Computed values

crystal & space group & case & theory & remark & residual (zero-temperature) resistivity [μΩ-cm] & residual electrical resistivity normalized by defect concentration [μΩ cm per % of sites] \\
\hline
tetragonal Zr2Si & I4/mcm, tetragonal & vacancies created by randomly removing Si atoms, 6.2 defects per 100 lattice sites, i.e. 19% of the Si sublattice, static lattice, directionally averaged & PBEsol + Kubo-Greenwood & not checked against measurements & 96.2 & 16 \\
cubic Mo3Al & Pm-3n, cubic & random substitution of aluminum by molybdenum, 12.0 defects per 100 lattice sites, i.e. 48% of the Al sublattice, static lattice, directionally averaged & r2SCAN + Kubo-Greenwood on PBEsol geometries & not checked against measurements & 81.0 & 6.8 \\